Simulation summary

Q: What does CCSD(T)//ωB97X-D3(BJ) give for the gas-phase silylation reaction HfCl4 + SiH4 → Hf(SiH3)Cl3 + HCl (remark: not checked against measurements; its basis overbinds saddles with such heavy atoms, so the barrier is probably too low)?
A: The enthalpy barrier at 298 K with respect to the free reactants on the singlet potential energy surface is 204.8 kJ/mol.